DFT results

| Formula | Case | Functional | Remark | Weakening of adsorption relative to the clean surface (positive if weaker) [eV] |
|---|---|---|---|---|
| MoCl4(ads) on NH-precovered Mo(321) with a NH areal density of 12.6 × 10^14 cm⁻² | 1.11 nm² surface supercell | r2SCAN+rVV10//rev-vdW-DF2 | the same calculation in rev-vdW-DF2 missed its lab check on clean surfaces; it may split as it lands; an adsorbed state may be short-lived | 1.15 |